Calculated properties

We ran r²SCAN on Ir3CoY2P4 (P-4m2) (remark: metallic, and in good metals electrons carry most of the heat) and found that its B/G ratio is 2.84, its vl is 5.22 km/s, its vt is 2.56 km/s, its average speed of sound is 2.87 km/s, its θD is 341 K and its minimum lattice contribution to the thermal conductivity is 0.91 W/m·K.
When YTi6Sn4 (R-3m) is calculated with r²SCAN (remark: metallic, and in good metals electrons carry most of the heat), the B/G ratio is 1.85, the vl is 5.23 km/s, the vt is 2.93 km/s, the average speed of sound is 3.26 km/s, the θD is 356 K and the minimum lattice contribution to the thermal conductivity is 0.83 W/m·K.
When Co4CaAs12 (Im-3) is calculated with r²SCAN (remark: metallic, and in good metals electrons carry most of the heat), the B/G ratio is 1.53, the vl is 5.65 km/s, the vt is 3.34 km/s, the average speed of sound is 3.70 km/s, the θD is 429 K and the minimum lattice contribution to the thermal conductivity is 1.0 W/m·K.
We ran r²SCAN on Ga3AuPd4Sr2 (P-4m2) (remark: metallic, and in good metals electrons carry most of the heat) and found that its B/G ratio is 6.01, its vl is 3.63 km/s, its vt is 1.34 km/s, its average speed of sound is 1.52 km/s, its θD is 166 K and its minimum lattice contribution to the thermal conductivity is 0.47 W/m·K.